Simulation summary

formula  space group  theory  magnetic moment [μB/atom]
CdHgMg2S4  Pmn2_1  r²SCAN  0.00
CrScS3  P6_322  r²SCAN  0.00
Mg14Sc2N3  P-3m1  PBEsol  0.00
ScCdTe  P4/nmm  r²SCAN+rVV10  0.00
Ti3N5  P4/mmm  r²SCAN  0.00
NaAl3  R-3m  r²SCAN  0.00
Al12Mg5Li12  I-43m  r²SCAN  0.00
Mg10N  R-3m  r²SCAN  0.00
Hf3Ba2O8  C2/m  r²SCAN  0.00
Ag3PSe4  I-42m  r²SCAN+rVV10  0.00
Y2CaSr6O9  P-31m  r²SCAN+rVV10  0.00
InBa2O3F  P4/nmm  HSE06  0.00
CuSn2S4  Fd-3m  r²SCAN+rVV10  0.00
wurtzite boron bismuthide  -  r²SCAN+rVV10  0.00
3R-copper aluminum oxide  -  HSE06  0.00
hafnium dichloride  P6_3/mmc  r²SCAN+rVV10  0.00
Al3Cs3OSe4S  P2_1/c  r²SCAN  0.00
Si2TeS3  P21/c  r²SCAN+rVV10  0.00
CsCuZnTiSe4  Pc  HSEsol  0.00
ZnMg2N2  R-3m  r²SCAN  0.00
CdAg2SiSeS3  Cm  HSE06  0.00
RhScO3  R-3  r²SCAN  0.00
HgAsP  P4_322  r²SCAN+rVV10  0.00
In2Ta4O11  R-3c  r²SCAN  0.00
Ag2BiNi3O8  P4332  r²SCAN+U  0.21
SrCu2O4  I41/a  r²SCANh  0.00
ScAg2Li2Te4  P-3m1  optB86b-vdW  0.00
Al2AgAsTe2  I-4m2  r²SCAN+rVV10  0.00
WTiC2  P6_3/mmc  r²SCAN  0.00
CdZn3Ni4Pd2Pt2O16  Pmm2  r²SCAN+U  0.00
Al10MgN2O19  C2/m  r²SCAN+rVV10  0.00
AlAgK2As2  Cmce  HSE06  0.00